Compound; Space group; Theory; Result
MnSn; P6/mmm; r²SCAN; "imaginary part of the interband dielectric function at 3 eV 12; imaginary part of the interband dielectric function at 5 eV 9.3"
In3IrLa3Sn2; P-62m; r²SCAN; "imaginary part of the interband dielectric function at 0.5 eV 9.5; imaginary part of the interband dielectric function at 0.75 eV 8.4; imaginary part of the interband dielectric function at 1 eV 17; imaginary part of the interband dielectric function at 1.25 eV 27; imaginary part of the interband dielectric function at 1.5 eV 33; imaginary part of the interband dielectric function at 2 eV 20"